antipolar o-HfO$_2$ (210) film (Pbca, freestanding, 12 cation layers thick), indexed on a 10.0 × 5.2 × 5.0 Å cell, bare
functional: r²SCAN+rVV10
remark: not checked against measurements; the k-mesh can miss a band edge
electron affinity (from the bulk band edge, mean of both faces): 1.48 eV